Stillinger-Weber (force field) run on ordered Cd0.5Zn0.5Se0.75Te0.25 in R3m finished: single-crystal elastic constant C44 = 28.68 GPa, Voigt-Reuss-Hill Poisson ratio ν_VRH = 0.285, longitudinal wave velocity of the polycrystalline aggregate = 4.278 km s⁻¹, transverse acoustic velocity v_T in polycrystalline form = 2.345 km s⁻¹, Debye temperature Θ_D from the average sound velocity = 260.9 K
MACE-MPA-0 (machine-learned potential) run on Ru2 V3 in P4/mmm finished: single-crystal elastic constant C44 = 97.28 GPa, Voigt-Reuss-Hill Poisson ratio ν_VRH = 0.341, longitudinal wave velocity of the polycrystalline aggregate = 6.285 km s⁻¹, transverse acoustic velocity v_T in polycrystalline form = 3.087 km s⁻¹, Debye temperature Θ_D from the average sound velocity = 432.8 K